Simulation summary

Q: What does r²SCAN+rVV10 with HSE06 band edges give for Sr(111)/fluorite-type CaF₂(110)?
A: The electron barrier is 1.91 eV.